Computed values

IrPtRh2Ni2Al6 in I4mm was studied in DFT (PBE), where its energy of mixing ΔE$_{mix}$ (reference states: IrRhNiAl$_{3}$ and PtRhNiAl$_{3}$, both in space group P4mm) equals 4.738 meV atom⁻¹.